| formula | symmetry | theory | shear modulus of elasticity [GPa] | elastic modulus [GPa] |
|---|---|---|---|---|
| Pd6TeS8 | Fm-3m | r2SCAN+rVV10 | 23 | 64 |
| Na4Ag3Al10Si4 | P4/nmm | r²SCAN | 30 | 77 |
| Ru2TiGe | Fm-3m | r²SCAN | 133 | 339 |
| Na2CuAsS4 | C2 | r²SCAN | 10.8 | 29.1 |
| CaScB3O7 | Cmm2 | r²SCAN | 123 | 308 |
| Cr9C7N2 | Immm | r²SCAN | 157 | 392 |
| MgW2C3 | P63/mmc | r²SCAN | 132 | 338 |
| CdGaAsS | Pca21 | r2SCAN+rVV10 | 29 | 76 |
| Sc2SiS | I41/amd | r²SCAN | 58 | 143 |
| Nb3V3O8 | P2/m | r2SCAN+U | 116 | 284 |
| SrTe2 | Pa-3 | r²SCAN | 8 | 21 |
| ScRh2Ga9 | I4/m | r²SCAN | 33 | 89 |